Calculated properties

We ran PBE+D3(BJ) on Al<sub>2</sub>Ga<sub>2</sub>NP<sub>3</sub> (#5) and found that its calculated maximum gap around the Fermi energy is 0.987 eV and its calculated electronic gap between occupied and empty levels is 0.987 eV.
We ran WC on VTiHf<sub>2</sub>O<sub>8</sub> (#6) and found that its calculated maximum gap around the Fermi energy is 2.542 eV and its calculated electronic gap between occupied and empty levels is 0.242 eV.
We ran HSE06@PBE on nitrogen-site carbon (site 1 of 8) in Sn<sub>3</sub>Ge<sub>3</sub>N<sub>8</sub> (#6) (6.25% C-doped) and found that its calculated maximum gap around the Fermi energy is 1.640 eV, its calculated electronic gap between occupied and empty levels is 1.640 eV, its total magnetic moment per cell is 1 μ_B and its maximum site-projected spin moment is 0.235 μ_B.
Experimentally, Ag2S (α, monoclinic) has a band gap of 1.0 eV (298 K, approximate value). We ran GGA-PBE on Ag<sub>2</sub>S (silver sulfide) (#63) and found that its calculated maximum gap around the Fermi energy is 0.874 eV and its calculated electronic gap between occupied and empty levels is 0.874 eV.